First-principles data

Within r2SCAN+rVV10, a surface Si atom (bonded to H and 3 N; 0.2 Å below the adsorbate-free surface's top heavy atom) beside reacted SiH3(NMe2) (split into C2H8NSi (on N and Si) and H (on Si)) on clean β-Si3N4(0001) surface (surface coverage 0.67 nm⁻²) (remark: the surface is metastable, as it has a lower form; other products may be lower) is found to have a length of the Si–H bond of 1.46 Å, a minimum Si–N bond length of 1.73 Å and a d_max(Si–N) of 1.79 Å.

A Si atom (in C4H12NSi; bonded to 2 H and N, and to O of the surface) of the adsorbed product of the step SiH2(NEt2)2 → SiH2(NEt2)* + NEt2* on clean m-HfO2(-111) (surface coverage 0.76 nm⁻²) was studied in r2SCAN+rVV10 (remark: the product may have lower forms), where its length of the Si–H bond equals 1.48 Å, its length of the Si–N bond equals 1.78 Å, its Si–O bond length to the surface equals 1.62 Å and its height relative to the topmost heavy atom of the surface before adsorption equals 1.6 Å.

A Si atom (in H7NSi3; bonded to 3 H and N) of reacted trisilylamine (split into H7NSi3 (on N) and 2 × H (on Al)) on clean AlN(10-10) slab (surface coverage 1.08 nm⁻²) was studied in r2SCAN+rVV10 (remark: other products may be lower), where its length of the Si–H bond equals 1.48 Å, its length of the Si–N bond equals 1.76 Å and its height relative to the topmost heavy atom of the surface before adsorption equals 4.1 Å.

Within r2SCAN+rVV10, a Si atom (in C2H7NSi; bonded to H and N, and to 2 O of the surface) of the adsorbed product of the step O-H* + O-SiH(NMe2)2* → (O)2SiH(NMe2)* + HNMe2 (earlier: SiH(NMe2)3 binds at O-H and loses NMe2 as HNMe2) on amorphous InGaZnO4 with 6.9 OH per nm² (coverage 0.86 per nm²) (remark: one small patch, and a learned potential made the glass; the surface is metastable, as it has a lower form; the product may have lower forms) is found to have a length of the Si–H bond of 1.48 Å, a length of the Si–N bond of 1.75 Å, a shortest Si–O bond length to the surface of 1.62 Å, a d_max(Si–O_surf) of 1.63 Å and a height relative to the topmost heavy atom of the surface before adsorption of 0.5 Å.